Computed values

compound  symmetry  method  remark  ΔHf [eV per atom]
Cr₄Mo₂V₃  P3̄m1  N12  doubtful: it includes the strain energy of another functional's geometry  -0.06
AuCuCs₂Br₆  I4/mmm  PET-OMAD-S+D3(BJ) (machine-learned potential)  -  -1.15